Calculated properties

PBEsol run on Ba₃ZrSn₂O₉ in No. 123, neutral zirconium-on-barium antisite (ZrBa) (site 1 of 2), 30-atom simulation cell, with respect to the elemental phases finished: E_form = 1.91 eV
r²SCAN+rVV10 run on ordered Mg₀.₅Cd₀.₅Ag in No. 225, neutral silver vacancy (VAg), 32-atom simulation cell, with respect to the elemental phases (remark: doubtful: it includes the strain energy of another functional's geometry) finished: E_form = 0.66 eV
MACE-MPA-0 (machine-learned potential) run on Tl₃Br₂I in No. 187, neutral thallium vacancy (VTl) (next to 3 Br and 3 I), 24-atom simulation cell, with respect to the elemental phases finished: E_form = 1.71 eV
PBEsol run on rock-salt InN in Fm-3m, neutral In vacancy, 32-atom cell, N-rich finished: E_form = 4.18 eV
LDA run on Ti₂HfCN₂ in No. 156, neutral interstitial boron atom (Bᵢ), 24-atom simulation cell, with respect to the elemental phases (remark: doubtful: it includes the strain energy of another functional's geometry) finished: E_form = 2.52 eV
PBE+D3(BJ) run on LaBiAl2O6 in I-42m, neutral La-on-Bi antisite, 40-atom cell, from the pure elements (remark: doubtful: it includes the strain energy of another functional's geometry) finished: E_form = -6.44 eV
r²SCAN+D3(BJ) run on Sc4YN5 in C2/m, neutral Sc vacancy (site 2 of 2), 50-atom cell, from the pure elements (remark: doubtful: it includes the strain energy of another functional's geometry) finished: E_form = 10.27 eV
PBE run on Si₃Ge₂Sn in No. 156, neutral interstitial hydrogen atom (Hᵢ), 24-atom simulation cell, with respect to the elemental phases (remark: doubtful: it includes the strain energy of another functional's geometry) finished: E_form = 1.27 eV
r²SCAN run on In₂PN in No. 115, neutral nitrogen vacancy (VN), 32-atom simulation cell, with respect to the elemental phases (remark: doubtful: it includes the strain energy of another functional's geometry) finished: E_form = 0.87 eV
vdW-DF-cx run on RuCuAl₄ in No. 97, neutral copper-on-ruthenium antisite (CuRu), 24-atom simulation cell, with respect to the elemental phases (remark: doubtful: it includes the strain energy of another functional's geometry) finished: E_form = 1.10 eV
SevenNet-l3i5 (machine-learned potential) run on MgSnO₂ in No. 6, neutral oxygen vacancy (VO) (site 4 of 6), 24-atom simulation cell, with respect to the elemental phases (remark: doubtful: it includes the strain energy of another functional's geometry) finished: E_form = 5.19 eV
PBEsol run on WRe₃B₈ in No. 8, neutral rhenium vacancy (VRe) (site 2 of 2), 24-atom simulation cell, with respect to the elemental phases finished: E_form = 5.82 eV
r²SCAN run on IrCoCu₂Al₄ in No. 35, neutral aluminum-on-cobalt antisite (AlCo), 32-atom simulation cell, with respect to the elemental phases finished: E_form = 2.97 eV
MACE-MPA-0 (machine-learned potential) run on HfTiGe₂Si₂ in No. 22, neutral interstitial carbon atom (Cᵢ), 36-atom simulation cell, with respect to the elemental phases finished: E_form = 1.43 eV
PBEsol run on Pb₄C₃Ge in No. 115, neutral lead vacancy (VPb) (next to 4 C), 32-atom simulation cell, with respect to the elemental phases finished: E_form = 3.93 eV
MACE-MPA-0 (machine-learned potential) run on t-HfO₂, neutral interstitial lithium atom (Liᵢ), 24-atom simulation cell, O-rich chemical potentials finished: E_form = 0.55 eV
MACE-MPA-0 (machine-learned potential) run on MgHgS2 in R3m, neutral Hg vacancy, 28-atom cell, from the pure elements finished: E_form = 2.10 eV
r²SCAN run on Ga3AlSb2As2 in Pmm2, neutral Sb-on-Al antisite (next to 4 Sb), 32-atom cell, from the pure elements (remark: doubtful) finished: E_form = 2.44 eV
PBE run on Pb₃ZrTi₂O₉ in No. 99, neutral oxygen vacancy (VO) (site 2 of 6), 30-atom simulation cell, with respect to the elemental phases (remark: doubtful: it includes the strain energy of another functional's geometry) finished: E_form = 4.97 eV
PBE run on CdHgSTe in No. 156, neutral mercury vacancy (VHg), 36-atom simulation cell, with respect to the elemental phases finished: E_form = 1.70 eV
SevenNet-0 (machine-learned potential) run on Li₂Si₂O₅ in No. 37, neutral oxygen vacancy (VO) (3-fold site), 36-atom simulation cell, with respect to the elemental phases finished: E_form = 5.86 eV
LDA run on Ni₂CuInSb in No. 156, neutral interstitial carbon atom (Cᵢ), 30-atom simulation cell, with respect to the elemental phases (remark: doubtful: it includes the strain energy of another functional's geometry) finished: E_form = 2.68 eV
PET-OMAD-S+D3(BJ) (machine-learned potential) run on HfZrS₂Se₂ in No. 6, neutral interstitial hydrogen atom (Hᵢ), 24-atom simulation cell, with respect to the elemental phases finished: E_form = 0.43 eV
BLYP run on Cu₂TlTe₂ in No. 139, neutral thallium vacancy (VTl), 25-atom simulation cell, with respect to the elemental phases (remark: doubtful: it includes the strain energy of another functional's geometry) finished: E_form = -0.04 eV